Simulation summary

| Compound | System | Functional | Remark | Result |
|---|---|---|---|---|
| a-Al<sub>2</sub>O<sub>3</sub> with an OH site density of 7.2 sites/nm² | reaction MoCl5 → MoCl4* + Cl* at a full inhibitor layer of aniline (bound by aniline + OH* → C6H6N* + H2O; 4.5 per nm²), surface cell area 1.11 nm² | rev-vdW-DF2//r2SCAN+rVV10 | not checked against measurements; a structure isn't fully relaxed; from a constrained structure, not a true saddle; one patch of a glass that a learned potential made; the slab has a lower form | transition-state energy (relative to the separated reactants) 3.44 eV; activation barrier (from the adsorbed state) 4.01 eV; shift of the transition-state energy by the inhibitor (inhibited less uninhibited surface, each at its best site) 4.86 eV |
| clean Mo(110) | reaction Mo-[C3H7Si]* + MoO2Cl2 → Mo-MoOCl2(O[C3H7Si])* at a full inhibitor layer of trichloro(propyl)silane (bound by Si(nPr)Cl3 → SiC3H7* + 3 Cl*; 2.0 per nm²), surface cell area 1.54 nm² | rev-vdW-DF2//r2SCAN+rVV10 | not checked against measurements; from a constrained structure, not a true saddle; the top may be a constrained point on the way into the layer | transition-state energy (relative to the separated reactants) -0.40 eV |
| amorphous TiO2 with 4.1 OH per nm² | reaction Ru(tmm)(CO)3 → Ru(tmm)(CO)2* + CO (Ru(tmm)(CO)3 = tricarbonyl(trimethylenemethane)ruthenium) at a full inhibitor layer of aniline (bound by aniline + OH* → C6H6N* + H2O; 2.7 per nm²), 1.46 nm² cell | HSE06-D3(BJ)//r2SCAN+rVV10 | not checked against measurements; from a constrained structure, not a true saddle; one patch of a glass that a learned potential made | transition-state energy (relative to the separated reactants) 0.95 eV; activation barrier (from the adsorbed state) 1.92 eV; shift of the transition-state energy by the inhibitor (inhibited less uninhibited surface, each at its best site) 0.15 eV |
| amorphous Si3N4 with 4.3 NH2 and 4.3 NH per nm² | reaction N-H* + HfCl4 → N-HfCl3* + HCl at a full inhibitor layer of CF3COOH (bound by CF3COOH + NH2* → C2O2F3* + NH3; 3.4 per nm²), less one molecule per cell,, 1.16 nm² cell | optB88-vdW//r2SCAN+rVV10 | not checked against measurements; its edge-sharing tetrahedra may be unusually reactive; one patch of a glass that a learned potential made; the slab has a lower form | transition-state energy (relative to the separated reactants) -0.13 eV; activation barrier (from the adsorbed state) 0.91 eV; shift of the transition-state energy by the inhibitor (inhibited less uninhibited surface, each at its best site) 1.09 eV; reaction energy (from the separated reactants to the adsorbed products) -0.36 eV; reaction energy (from the separated reactants to the separated products) 0.03 eV |